Simulation summary

formula, space group, case, theory, remark, result
a free-standing (001) film of 6 cation layers cut from polar orthorhombic (Pca21) ZrO2, -, "polar axis c, 1×2 cell, with 2 × (OH⁻ added on the positive face and H⁺ added on the negative face), doped with 1 Zn for Zr and 1 O vacancy per 53 Å² cell, dopants in the outermost cation layer at the polarization's positive face", LDA on r²SCAN+rVV10 geometries, not checked against measurements; the doped film is only metastable, solution energy (taking up wurtzite ZnO and giving off monoclinic ZrO2) 0.575 eV per Zn
amorphous In-Ga-O with In:Ga = 1:5, -, metal with a share of the trapped electrons at an O vacancy (charge 0), LAK on r²SCAN geometries, "such values missed their lab check, which had only other elements; a learned potential made the glass; some sites include a lasting rearrangement of the glass", size of the quadrupole coupling C_Q of ¹¹⁵In (mean over 11 sites where that is In) 300 MHz; size of the quadrupole coupling C_Q of ¹¹⁵In (lowest of 11 sites where that is In) 199 MHz; size of the quadrupole coupling C_Q of ¹¹⁵In (highest of 11 sites where that is In) 404 MHz; scatter (1σ) of the size of the quadrupole coupling C_Q of ¹¹⁵In (over 11 sites where that is In) 66 MHz; size of the quadrupole coupling C_Q of ¹¹⁵In (mean over the 7 sites where it's bonded to 4 O) 300 MHz; size of the quadrupole coupling C_Q of ¹¹⁵In (mean over the 3 sites where it's bonded to 5 O) 296 MHz
amorphous In-Ga-O with In:Ga = 3:1, -, "O atom (bonded to 4 In; 3.51 Å from the defect) at an O vacancy (charge 0; the missing O was bonded to 2 In and 2 Ga; nearest metals Ga at 1.5 Å, Ga at 1.7 Å, In at 2.5 Å, In at 2.7 Å and In at 3.6 Å)", r²SCAN, not checked against measurements; a learned potential made the glass; with the core hole its sign may differ, initial-state O 1s binding-energy shift (relative to its element's mean in the defect-free film) -0.18 eV; initial-state O 1s binding-energy shift (relative to the same atom without the defect) -0.01 eV
HfZrO4 (hafnium zirconate), Pc, "substitutional Ti on the Hf site (Ti(Hf)), total magnetic moment 2 μB for q = +2 and 1 μB for q = +1", HISS, the same atoms are lower as another defect; such values missed their lab check, vertical emission energy if radiative (electron capture at charge +2) 4.09 eV
amorphous Ga-Zn-O with Ga:Zn = 1:2, -, "Zn atom (bonded to 4 O; 3.72 Å from the defect) at interstitial H (charge -1; as H on metal; nearest metals Zn at 1.6 Å, Zn at 1.6 Å, Ga at 3.0 Å, Zn at 3.5 Å and Zn at 3.6 Å)", HSE06 on r²SCAN geometries, such values missed their lab check; a learned potential made the glass; usually not the lowest form at this charge; includes a lasting rearrangement of the glass, quadrupole coupling C_Q of ⁶⁷Zn 16.7 MHz
the reaction MoBr* → Mo* + Br* on Si-terminated Mo3Si(110) precovered with 14.8 Si per nm², -, 1.35 nm² cell, RPBE//rev-vdW-DF2, "the layer has a lower arrangement that the search missed; the surface itself rearranges; the layer rearranges into a higher form than its reference, and a lower one may exist", "energy of the transition state less that on the clean surface, both relative to the gas -0.79 eV"
N on O's site in amorphous Ga-Zn oxide (Ga:Zn = 5:1), -, "at an O site originally bonded to Ga at 1.84 Å, Ga at 1.88 Å, Ga at 1.90 Å, Fermi level at the conduction band minimum, against ½N2 and ½O2", r²SCAN, "a learned potential made the glass; not checked against measurements, and a related check on crystals missed; one site in one model", formation energy (charge +1) 6.21 eV; formation energy (charge -1) 3.32 eV
reaction RhF6(g) + 5 SiH2I2(g) → RhSi(s) + 3/2 SiF4(g) + 5/2 SiI4(g) + 5 H2(g), -, -, CCSD(T) with measured sublimation enthalpies and rev-vdW-DF2's formation energy of the solid, -, reaction enthalpy at 298 K -20.76 eV
aqueous cleavage of the Si-O bond of Si(OH)3-OH by water (helped by ethylenediamine), -, "3 additional explicit water molecules, 1 M etchant, associative mechanism", PBE0-D3(BJ)/SMD//B3LYP-D4, this method missed its lab check, "Gibbs energy barrier at 25 °C (largest rise from the reactants or any minimum reached first) 55.9 kJ/mol; log10 of the Eyring rate per bond in s⁻¹ (25 °C, 1 mol/L of etchant) 3.0"
pristine β-Si3N4(0001), -, "N atom (bonded to 2 C and Ti) of intact adsorbed Ti(NMe2)4, θ = 0.67 nm⁻²", r²SCAN+rVV10, "the surface is metastable, as it has a lower form; at best metastable, as a reacted form is lower", shortest bond length N-C 1.44 Å; longest bond length N-C 1.45 Å; bond length N-Ti 1.90 Å; height above the adsorbate-free surface's top heavy atom 3.8 Å
the reaction Ti(CH3)2Cp2* → Ti(CH2)(CH3)Cp2* + H* on N/Ti-terminated TiN(100), -, -, optB88-vdW//rev-vdW-DF2, the same calculation in rev-vdW-DF2 missed its lab check, activation barrier from the adsorbed reactant 1.25 eV; energy of the transition state relative to the gas-phase reactant 0.20 eV
ZrSi2 (zirconium disilicide), Cmcm, "Ge in solid solution, chemical-potential range limited by precipitation of the pure elements or by vacancies forming spontaneously, without other compounds as competing phases", PBEsol on r²SCAN geometries, the same calculation in r2SCAN missed its lab check, "equilibrium activation energy of diffusion by Si vacancies, from its most stable site (Zr-rich) 1.12 eV; equilibrium activation energy of diffusion by Si vacancies, from its most stable site (Si-rich) 2.26 eV"
diamond-cubic germanium, Fd-3m, "substitutional Nb (Nb(Ge)), defect charge +1, off-center Nb resembling an interstitial next to a vacancy, scattering by free carriers excluded, 1e20 defects per cm³", r²SCAN + T-matrix and Boltzmann transport, "this method missed its lab check on dopants that give free carriers; rough, as its electronic state depends on the k-points", lattice thermal conductivity at 300 K (with only the defect's mass change) 58.6 W/(m K); lattice thermal conductivity at 300 K (with only the defect's force-constant change) 29.4 W/(m K)
monoclinic HfO2, P21/c, "S on O's site next to interstitial H, on the O site with 3 Hf neighbours at a mean 2.08 Å, net spin 0 μB at charge +3 and 1 μB at charge +2", r²SCAN, it has rearranged away from the named sites; one charge is never the lowest (negative U); such energies were too low in their lab check, vertical emission energy if radiative (electron capture at charge +3) 0.94 eV
cubic cadmium(II) telluride, -, "substitutional Ag on the Cd site (Ag(Cd)), total magnetic moment 1 μB for q = 0 and 0 μB for q = -1", HISS, "from an extrapolated curve; such barriers missed their lab check, and real ones can be far lower", classical capture barrier from the configuration-coordinate curves (hole capture at charge -1) 0.03 eV; Marcus capture barrier (hole capture at charge -1) 0.02 eV
F at the coherent twin boundary of a Σ3 (111)[1-10] symmetric tilt bicrystal of fcc Ir, -, solute concentration per unit boundary area: 1.3 nm⁻², PBEsol, the same calculation in r2SCAN missed its lab check, segregation energy from its most stable site in bulk Ir (negative if bound) (most stable site) -0.30 eV